Calculated properties

With r2SCAN+rVV10, we obtain for a neutral Zr vacancy in ZrSiTe (P4/nmm) (Zr-rich) a defect formation energy of 4.99 eV.